Simulation summary

[r2SCAN+rVV10] C2/m Nb6C5(021) on Fm-3m RbF(100) (remark: this method failed a lab check: work of separation): ideal work of separation (W_sep) = 0.893 J/m²
[r2SCAN+rVV10 with HSE06 band edges] monoclinic Ga₂O₃(100) deposited on ZnTe(100): ΔE_v (film relative to the substrate) = -3.43 eV, ΔE_c (film relative to the substrate) = -1.29 eV